We ran r2SCAN with HSE06 band edges on the Be/InAlP2(001) interface (remark: this method failed a lab check: a barrier's change between two contacts on one III–V crystal; this method failed a lab check: a barrier's change between two nitrides or other such compounds on Si or Ge) and found that its Schottky barrier to the conduction band is 0.854 eV and its Schottky barrier to the valence band is 1.38 eV.
We ran r2SCAN with HSE06 band edges on the Pd/Si(110) interface and found that its Schottky barrier to the conduction band is 0.584 eV and its Schottky barrier to the valence band is 0.535 eV. In the lab, Pd on Si shows a Schottky barrier for electrons of 0.81 eV (film, n-type, epitaxial metal layer) and a Schottky barrier for holes of 0.488 eV (p-type, I-V).